bixbyite In2O3, Te(O) center, charge +1, spin 1/2, about C1 symmetry, nucleus: In with 5 O at 2.08 to 2.28 Å and 1 Te at 3.06 Å, 3.06 Å from the atom with the most spin; DD-PBE0 on HSE06 geometries (remark: this charge is never the stable one; the isotropic part lacks core polarization); A_iso(¹¹⁵In) 554 MHz; ¹¹⁵In dipolar hyperfine coupling T (A∥ = A_iso + 2T) 25.3 MHz
InGaZnO4 [P2/m], W(Ga) center, Ga and Zn ordered in rows, charge +2, spin 1/2, about Cs symmetry, nucleus: In with 6 O at 2.15 to 2.32 Å, 3.73 Å from the atom with the most spin; DD-PBE0 on HSE06 geometries (remark: sensitive to the k-mesh; the isotropic part lacks core polarization); A_iso(¹¹⁵In) 78.5 MHz; ¹¹⁵In dipolar hyperfine coupling T (A∥ = A_iso + 2T) 3.94 MHz